Formula	Theory	Remark	Harmonic Allen-Feldman heat conductivity at room temperature [W m⁻¹ K⁻¹]	Thermal diffusivity coefficient at room temperature [mm²/s]
90.7SiO2–9.3Al2O3 glass (mol%)	r2SCAN+rVV10	a learned potential made the glass; this method failed its lab check; its conductivities tend to be low	0.910	0.533